Computed values

Q: What does MACE-MPA-0 (machine-learned potential) give for Al2PAs (P3m1)?
A: The volume is 22.1 Å³ per atom.

Q: What does GGA-PBEsol give for orthorhombic HfTa₃Se₅O₃ (Pmm2, no. 25)?
A: The density is 8.367 g/cm³, the mean distance to the nearest neighbour is 2.205 Å, the lattice constant a is 3.334 Å, the lattice constant b is 8.921 Å, the lattice constant c is 7.768 Å and the mean distance from O to its 3 nearest neighbours is 2.093 Å.

Task: estimate the GGA-PBEsol result for CsHClF (Ima2).
Answer: volume 24.1 Å³ per atom

Task: estimate the GGA-PBE result for orthorhombic W₂Co₂BP (Pmn2₁, no. 31).
Answer: density of states within about 0.4 eV of the Fermi level 0.617 states/eV per atom